Simulation summary

Ir2Rh2Si3Sb in P21/c, (100) slab; r2SCAN; surface formation energy 0.79 J/m^2
Ga16Y7Sb in Amm2, (102) slab; r2SCAN; surface formation energy 0.93 J/m^2
Ca3BaLi6P2N8 in P21/c, (11-1) slab; r2SCAN (remark: may be polar); surface formation energy 0.98 J/m^2
W2TaB3 in Cmcm, (131) slab; r2SCAN; surface formation energy 2.61 J/m^2
In2AlI5 in C2/m, (001) surface; r2SCAN; surface formation energy 0.09 J/m^2
LiSbTe2 in R-3m, (10-14) slab; r2SCAN; surface formation energy 0.20 J/m^2
CoFeSi2 in P21, (210) slab; r2SCAN; surface formation energy 2.20 J/m^2
HfGe8Si3Se24 in P1, (211) slab; r²SCAN+rVV10; surface formation energy 0.55 J/m^2
half-Heusler zirconium nickel tin in F-43m, (111) slab, without spin polarization; r2SCAN; surface formation energy 1.89 J/m^2
CuHo3GeS7 in P63, (10-12) slab; r2SCAN; surface formation energy 0.77 J/m^2
AlGaAg2Sc4 in P4/mmm, (112) slab; r2SCAN; surface formation energy 1.32 J/m^2
yttrium monoxide (YO) in R-3m, (02-21) slab; r²SCAN+rVV10; surface formation energy 1.22 J/m^2
MnAg11GeAs3Se16 in Cm, (010) slab; r²SCAN+rVV10 (remark: may be polar); surface formation energy 0.39 J/m^2
NiVB3 in Pmma, (001) slab, without spin polarization; r2SCAN; surface formation energy 1.94 J/m^2
IrOs2O6 in P42/mnm, (211) surface; r2SCAN; surface formation energy 1.90 J/m^2
Cs6TlPb5Br18 in P-1, (100) surface; r²SCAN+rVV10; surface formation energy 0.24 J/m^2
Ag2Pt6YNaB2 in P6/mmm, (0001) slab; r2SCAN; surface formation energy 1.15 J/m^2
SnGe3(SeO3)8 in P-1, (01-1) surface; r²SCAN+rVV10; surface formation energy 0.73 J/m^2
phosphorus trioxide (P4O6) in P21/m, (011) slab; r²SCAN+rVV10; surface formation energy 0.07 J/m^2
stannite-type silver zinc tin sulfide, (103) slab; r2SCAN; surface formation energy 0.48 J/m^2
Th3PaC4 in C2/m, (31-1) surface; r²SCAN+rVV10; surface formation energy 1.18 J/m^2
Ta2Be17 in R-3m, (10-11) surface; r2SCAN; surface formation energy 2.68 J/m^2
Nb2SiC in P63/mmc, (10-11) slab; r2SCAN; surface formation energy 2.28 J/m^2
IrTi3O in Pnma, (001) slab; r2SCAN; surface formation energy 2.12 J/m^2
double perovskite CaBa2TeO6, (111) slab; r2SCAN; surface formation energy 1.22 J/m^2
SnRh2As in P21/m, (10-1) slab; r²SCAN+rVV10; surface formation energy 1.66 J/m^2
Al12K3O4N10 in P-42m, (001) slab; r2SCAN; surface formation energy 0.04 J/m^2
Cs2Th2Se5 in Cmc21, (011) surface; r²SCAN+rVV10; surface formation energy 0.51 J/m^2
Zr3Hf4PbO16 in P1, (001) slab; r2SCAN; surface formation energy 1.37 J/m^2
Ni6NbAs in Pm-3m, (100) slab, without spin polarization; r2SCAN; surface formation energy 1.83 J/m^2
TiNb15Co16Ge12Si4 in R3m, (13-41) surface, no spin; r2SCAN; surface formation energy 2.78 J/m^2
YScSe3 in R3c, (0001) surface; r2SCAN; surface formation energy 0.35 J/m^2